crystal, case, functional, remark, result
gaseous AlCl3, name: aluminium trichloride, ωB97M-V//ωB97X-D3(BJ), -, Cl 3p character of the orbital vacated on vertical ionization 100 %; r_rms of the orbital vacated on vertical ionisation 2.3 angstrom
gaseous SnF2Cl2, name: dichlorodifluorotin, ωB97M-V//ωB97X-D3(BJ), -, Cl 3p character of the orbital vacated on vertical ionization 99 %; r_rms of the orbital vacated on vertical ionisation 2.2 angstrom
gaseous PdOCl, name: chlorooxopalladium, ωB97M-V//ωB97X-D3(BJ), spin-contaminated, Cl 3p character of the orbital vacated on vertical ionization 85 %; Pd 4d character of the orbital vacated on vertical ionization 12 %; r_rms of the orbital vacated on vertical ionisation 1.4 angstrom
gaseous WCl5(OH), name: pentachloro(hydroxo)tungsten, ωB97M-V//ωB97X-D3(BJ), -, Cl 3p character of the orbital vacated on vertical ionization 98 %; r_rms of the orbital vacated on vertical ionisation 2.0 angstrom
gaseous ZnCl(O2CH), name: chloro(formato)zinc, ωB97M-V//ωB97X-D3(BJ), -, Cl 3p character of the orbital vacated on vertical ionization 65 %; O 2p character of the orbital vacated on vertical ionization 29 %; Zn 3d character of the orbital vacated on vertical ionization 5 %; r_rms of the orbital vacated on vertical ionisation 2.1 angstrom
gaseous MoH2Cl4, name: tetrachlorodihydridomolybdenum, ωB97M-V//ωB97X-D3(BJ), -, Cl 3p character of the orbital vacated on vertical ionization 60 %; Mo 4d character of the orbital vacated on vertical ionization 20 %; H 1s character of the orbital vacated on vertical ionization 18 %; r_rms of the orbital vacated on vertical ionisation 2.2 angstrom
gaseous TaCl4(OCH2CF3), "name: tetrachloro(2,2,2-trifluoroethoxo)tantalum", ωB97M-V//ωB97X-D3(BJ), -, Cl 3p character of the orbital vacated on vertical ionization 99 %; r_rms of the orbital vacated on vertical ionisation 2.0 angstrom
gaseous CuCl(OH), name: chloro(hydroxo)copper, ωB97M-V//ωB97X-D3(BJ), -, Cl 3p character of the orbital vacated on vertical ionization 75 %; Cu 3d character of the orbital vacated on vertical ionization 23 %; r_rms of the orbital vacated on vertical ionisation 1.4 angstrom
gaseous AuCl(C2H4), name: chloro(ethylene)gold, ωB97M-V//ωB97X-D3(BJ), -, Cl 3p character of the orbital vacated on vertical ionization 80 %; Au 5d character of the orbital vacated on vertical ionization 19 %; r_rms of the orbital vacated on vertical ionisation 1.5 angstrom
gaseous GeH2MeCl, name: chloro(methyl)germane, ωB97M-V//ωB97X-D3(BJ), -, Cl 3p character of the orbital vacated on vertical ionization 60 %; C 2p character of the orbital vacated on vertical ionization 22 %; H 1s character of the orbital vacated on vertical ionization 11 %; Ge 4p character of the orbital vacated on vertical ionization 5 %; r_rms of the orbital vacated on vertical ionisation 1.9 angstrom
gaseous B(SiH3)Cl2, name: dichloro(silyl)borane, ωB97M-V//ωB97X-D3(BJ), -, Cl 3p character of the orbital vacated on vertical ionization 48 %; Si 3p character of the orbital vacated on vertical ionization 26 %; B 2p character of the orbital vacated on vertical ionization 8 %; H 1s character of the orbital vacated on vertical ionization 8 %; B 2s character of the orbital vacated on vertical ionization 5 %; hole-orbital weight outside the occupied free-atom shells (vertical ionization) 5 %
gaseous MoF2Cl4, name: tetrachlorodifluoromolybdenum, ωB97M-V//ωB97X-D3(BJ), -, Cl 3p character of the orbital vacated on vertical ionization 100 %; r_rms of the orbital vacated on vertical ionisation 2.1 angstrom
gaseous (SiMeCl2)2, "name: 1,1,2,2-tetrachloro-1,2-dimethyldisilane", ωB97M-V//ωB97X-D3(BJ), -, Cl 3p character of the orbital vacated on vertical ionization 45 %; Si 3p character of the orbital vacated on vertical ionization 27 %; C 2p character of the orbital vacated on vertical ionization 15 %; Si 3s character of the orbital vacated on vertical ionization 5 %; hole-orbital weight outside the occupied free-atom shells (vertical ionization) 5 %; r_rms of the orbital vacated on vertical ionisation 2.3 angstrom
gaseous AuCl(PF3), name: chloro(trifluorophosphine)gold, ωB97M-V//ωB97X-D3(BJ), -, Cl 3p character of the orbital vacated on vertical ionization 87 %; Au 5d character of the orbital vacated on vertical ionization 9 %; r_rms of the orbital vacated on vertical ionisation 1.5 angstrom
gaseous SnCl3(OAc), name: (acetato)trichlorotin, ωB97M-V//ωB97X-D3(BJ), -, Cl 3p character of the orbital vacated on vertical ionization 99 %; r_rms of the orbital vacated on vertical ionisation 2.0 angstrom
gaseous Si(CF3)Cl3, name: trichloro(trifluoromethyl)silane, ωB97M-V//ωB97X-D3(BJ), -, Cl 3p character of the orbital vacated on vertical ionization 46 %; F 2p character of the orbital vacated on vertical ionization 26 %; C 2p character of the orbital vacated on vertical ionization 13 %; C 2s character of the orbital vacated on vertical ionization 7 %; hole-orbital weight outside the occupied free-atom shells (vertical ionization) 4 %; r_rms of the orbital vacated on vertical ionisation 2.1 angstrom
gaseous TaHCl4, name: tetrachlorohydridotantalum, ωB97M-V//ωB97X-D3(BJ), -, Cl 3p character of the orbital vacated on vertical ionization 63 %; H 1s character of the orbital vacated on vertical ionization 22 %; Ta 5d character of the orbital vacated on vertical ionization 11 %; r_rms of the orbital vacated on vertical ionisation 2.2 angstrom
gaseous TiCl4(AsH3), name: (arsine)tetrachlorotitanium, ωB97M-V//ωB97X-D3(BJ), -, Cl 3p character of the orbital vacated on vertical ionization 49 %; As 4p character of the orbital vacated on vertical ionization 33 %; As 4s character of the orbital vacated on vertical ionization 8 %; H 1s character of the orbital vacated on vertical ionization 7 %; r_rms of the orbital vacated on vertical ionisation 2.4 angstrom
gaseous MoCl5(NCO), name: pentachloro(isocyanato)molybdenum, ωB97M-V//ωB97X-D3(BJ), -, Cl 3p character of the orbital vacated on vertical ionization 93 %; N 2p character of the orbital vacated on vertical ionization 5 %; r_rms of the orbital vacated on vertical ionisation 2.0 angstrom
gaseous SiFCl3, name: trichlorofluorosilane, ωB97M-V//ωB97X-D3(BJ), -, Cl 3p character of the orbital vacated on vertical ionization 100 %; r_rms of the orbital vacated on vertical ionisation 2.2 angstrom
gaseous SnCl4(OH2), name: aquatetrachlorotin, ωB97M-V//ωB97X-D3(BJ), -, Cl 3p character of the orbital vacated on vertical ionization 99 %; r_rms of the orbital vacated on vertical ionisation 1.9 angstrom
gaseous TiCl4, name: titanium tetrachloride, ωB97M-V//ωB97X-D3(BJ), -, Cl 3p character of the orbital vacated on vertical ionization 100 %; r_rms of the orbital vacated on vertical ionisation 2.3 angstrom
gaseous GeH3Cl, name: chlorogermane, ωB97M-V//ωB97X-D3(BJ), -, Cl 3p character of the orbital vacated on vertical ionization 76 %; H 1s character of the orbital vacated on vertical ionization 19 %; r_rms of the orbital vacated on vertical ionisation 1.7 angstrom
gaseous NCl2Br, name: bromodichloroamine, ωB97M-V//ωB97X-D3(BJ), -, Cl 3p character of the orbital vacated on vertical ionization 35 %; N 2p character of the orbital vacated on vertical ionization 34 %; Br 4p character of the orbital vacated on vertical ionization 23 %; N 2s character of the orbital vacated on vertical ionization 7 %; r_rms of the orbital vacated on vertical ionisation 1.8 angstrom